Computed values

According to RPBE, a (0001)-oriented surface of dhcp Cu (10.3 Å thick film) has a work function Φ of 4.7 eV. In experiments on Cu (phase not stated), the work function is 4.65 eV (clean surface in vacuum).
According to DFT (PBEsol), a (10-10)-oriented surface of rhombohedral Pt3SrBa2Sb3 in R32 (6.8 Å thick film) has a work function Φ of 3.2 eV.